DFT results

DFT (PBEsol) run on ZnHgGe2P3As (P1, no. 1) finished: mean interatomic distance between zinc and its 4 nearest neighbouring atoms = 2.390 Å
HSE06 hybrid DFT run on MgZn3C4N8 (C2, no. 5) finished: mean interatomic distance between zinc and its 4 nearest neighbouring atoms = 2.025 Å, mean interatomic distance between magnesium and its 4 nearest neighbouring atoms = 2.054 Å
r2SCAN meta-GGA run on ZnHg3Se4 (Cm, no. 8) finished: mean interatomic distance between zinc and its 4 nearest neighbouring atoms = 2.499 Å, mean interatomic distance between mercury and its 4 nearest neighbouring atoms = 2.668 Å
HSE06 hybrid DFT run on Cd4Zn2S3Te3 (Cm, no. 8) finished: mean interatomic distance between zinc and its 4 nearest neighbouring atoms = 2.527 Å
HSE06 hybrid DFT run on Ba3ZnNi2O6 (C2, no. 5) finished: mean interatomic distance between zinc and its 4 nearest neighbouring atoms = 1.971 Å, mean interatomic distance between nickel and its 4 nearest neighbouring atoms = 1.964 Å
HSE06 hybrid DFT run on ZnCd3Hg2S4Se2 (P1, no. 1) finished: mean interatomic distance between zinc and its 4 nearest neighbouring atoms = 2.406 Å
r2SCAN meta-GGA run on Mg2Zn3CdSe4Te2 (Cm, no. 8) finished: mean interatomic distance between zinc and its 4 nearest neighbouring atoms = 2.553 Å, mean interatomic distance between cadmium and its 4 nearest neighbouring atoms = 2.742 Å
HSE06 hybrid DFT run on Mg3ZnC4N8 (C2, no. 5) finished: mean interatomic distance between zinc and its 4 nearest neighbouring atoms = 2.031 Å, mean interatomic distance between magnesium and its 4 nearest neighbouring atoms = 2.061 Å
DFT (PBEsol) run on Cd2MgZn3S6 (Pm) finished: mean interatomic distance between zinc and its 4 nearest neighbouring atoms = 2.356 Å, mean interatomic distance between magnesium and its 4 nearest neighbouring atoms = 2.432 Å
HSE06 hybrid DFT run on ZnCd7S2Se4Te2 (Imm2) finished: mean interatomic distance between zinc and its 4 nearest neighbouring atoms = 2.527 Å